DFT results

Calculations on monoclinic Li3PSe3S in #8 with r2SCAN meta-GGA yield a calculated electronic band gap of 2.47 eV. Calculations on trigonal AgAlS2 (silver aluminum sulfide) in #156 with SCAN (remark: doubtful: it includes the strain energy of another functional's geometry) yield a formation energy of -0.85 eV/atom. Calculations on TaRu5 in Cmmm with DFT-LDA (remark: doubtful: it includes the strain energy of another functional's geometry) yield a formation energy of -0.07 eV/atom. Calculations on trigonal Zn3CdSe3Te in #156 with SevenNet-0 (machine-learned potential) yield a C44 of 6.98 GPa, a Poisson's ratio (Hill) of 0.395, a longitudinal wave speed c_L in a polycrystal of 3.404 km/s, a polycrystalline shear wave velocity of 1.421 km/s and a Debye temperature (elastic) of 160.6 K. With DFT-LDA, we obtain for orthorhombic InGaNAs in #31 an average DOS within approximately ±0.2 eV of the Fermi level of 0.024 states/eV per atom. With HSE06 hybrid DFT, we obtain for Al5As3Sb2 in R3m a calculated electronic band gap of 1.33 eV. With PET-MAD-S 1.6 (machine-learned potential), we obtain for rhombohedral Ga7P3As3Sb in #160 an incompressibility of 66 GPa. With PET-OMat-S (machine-learned potential), we obtain for tetragonal ZnBeSi2Sb4 in #82 a C44 of 43.36 GPa, a highest phonon frequency at q = 0 for the cell used in the calculation of 473.5 cm^-1, a Poisson's ratio (Hill) of 0.238, a longitudinal wave speed c_L in a polycrystal of 4.592 km/s, a polycrystalline shear wave velocity of 2.692 km/s and a Debye temperature (elastic) of 297.6 K. With DFT (PBEsol), we obtain for monoclinic InAlCd4Sr2Si2 in #5 (at 1.5 GPa) a cell volume per atom of 22.5 Å^3/atom. With r2SCAN meta-GGA, we obtain for monoclinic Pd2Ba2Si3Ge3 in #5 an average DOS within approximately ±0.4 eV of the Fermi level of 0.339 states/eV per atom, a Voigt–Reuss–Hill shear modulus of 43.72 GPa, a Hill-averaged Young's modulus of 111.0 GPa, a highest phonon frequency at q = 0 for the cell used in the calculation of 295.9 cm^-1, a mixing energy relative to BaPdSi3 and BaPdGe3 in the I4mm structure of 7.060 meV/atom and a Poisson's ratio (Hill) of 0.270. Calculations on monoclinic Sn2Zn2Sb3P in #5 with HSE06 hybrid DFT yield an effective mass of electrons of 0.04 m_e. Calculations on monoclinic ordered Al0.25Ga0.75Se in #5 with r2SCAN meta-GGA (remark: doubtful) yield a m_h* (harmonic average over directions) of 0.665 m_e. With r2SCAN meta-GGA, we obtain for tetragonal BeS (beryllium sulfide) in #136 a formation energy of -1.18 eV/atom. Experimentally, BeS (sphalerite, F-43m) has a formation enthalpy of -56.1 kcal/mol (powder). With AFQMC, we obtain for AlSCl in P-1 a cohesion energy of 4.181 eV/atom. Calculations on triclinic Bi3Ir4SbP4 in #1 with r2SCAN meta-GGA yield a calculated density of 11.60 g/cm^3, an avg. NN distance r_NN of 2.439 angstrom, a length of lattice vector a of 6.281 angstrom, a b-axis lattice constant of 6.356 angstrom, a c-axis lattice parameter of 6.372 angstrom and a mean Sb–neighbor distance (4 nearest neighbors) of 2.697 angstrom. Calculations on orthorhombic InLuYF7 in #38 (on the lattice of LuScInF7) with DFT (PBEsol) (remark: without LO-TO splitting) yield a highest optical phonon frequency at Γ of 575 cm^-1. Calculations on tetragonal Cu2AuMg in #119 with EAM (force field) yield a C11 of 125.0 GPa, a C12 of 136.8 GPa, a C13 of 106.0 GPa, a C33 of 153.9 GPa and a C44 of 37.71 GPa. Calculations on rhombohedral ZnSnSe2 in #160 (at 1 GPa) with DFT-LDA (remark: without LO-TO splitting) yield a highest optical phonon frequency at Γ of 254 cm^-1. With DFT (PBEsol), we obtain for BaMg2PtAu in I4mm a C33 of 93.18 GPa, a C44 of 22.79 GPa, a direction-averaged ω_p of 4.756 eV, an ab-plane unscreened plasma frequency of 4.372 eV, a free-carrier plasma energy in the c direction of 5.443 eV and a directionally averaged resistivity–mean free path product of 15.94 10⁻¹⁶ Ω m². With DFT (PBEsol), we obtain for Cu3Au-type Ni3Mn (-1% uniaxial strain along [001]) (remark: without LO-TO splitting) a highest optical phonon frequency at Γ of 304 cm^-1. With DFT (PBEsol), we obtain for hexagonal Zn6AgPd2 in #189 a formation energy of -0.24 eV/atom. With DFT (PBEsol), we obtain for Ta2AlCo5 in C222 (-1.2% uniaxial strain along [100]) a magnetic moment of 0.21 μB per atom. With DFT (PBEsol), we obtain for rhombohedral Ca4As2HBr in #166 a C13 of 23.79 GPa, a C33 of 29.61 GPa, a C44 of 23.56 GPa, a Poisson's ratio (Hill) of 0.264, a longitudinal wave speed c_L in a polycrystal of 4.096 km/s and a polycrystalline shear wave velocity of 2.318 km/s. With r2SCAN meta-GGA, we obtain for cubic CsPN2 in #227 a Poisson's ratio (Hill) of 0.194, a longitudinal wave speed c_L in a polycrystal of 7.938 km/s, a polycrystalline shear wave velocity of 4.894 km/s and a Debye temperature (elastic) of 670.5 K.